{"compound": "tetragonal lutetium nickel oxide (Lu3Ni2O6)", "space_group": "#139", "method": "HSE06 hybrid DFT", "remark": "doubtful: it includes the strain energy of another functional's geometry", "ΔEf [eV atom⁻¹]": -2.64}